Q: What does PET-OMAD-S (machine-learned potential) give for the (100) face of orthorhombic Ru2WNbTa2 [#65] (6.7 Å film)?
A: The surface energy is 2.70 J/m².

Task: estimate the HSE12s result for the (001) face of tetragonal YLa4Se5 [#87] (9.0 Å film) (remark: doubtful: it includes the strain energy of another functional's geometry).
Answer: surface energy 0.47 J/m²

Q: What does hybrid DFT (HSE06) give for the (11-20) face of rhombohedral Ge5S2Se2Te [#160] (3.9 Å film)?
A: The surface energy is 0.13 J/m².

Q: What does PET-OMat-S (machine-learned potential) give for the (11-20) face of trigonal Zn4SSe3 [#156] (5.9 Å film)?
A: The surface energy is 0.30 J/m².

Q: What does DFT (r2SCAN) give for the (11-20) surface of BaCu [R-3m] (8.7 Å film)?
A: The surface energy is 0.52 J/m².

Q: What does DFT (PBEsol) give for the (110) face of tetragonal Bi4SnSc5 [#87] (19.8 Å film)?
A: The surface energy is 0.87 J/m².

Task: estimate the r²SCAN+D4 result for the (0001) face of rhombohedral lanthana [#167] (7.7 Å film).
Answer: surface energy 1.17 J/m²

Task: estimate the MEAM (force field) result for the (001) face of tetragonal Fe4Mn [#139] (7.0 Å film).
Answer: surface energy 2.48 J/m²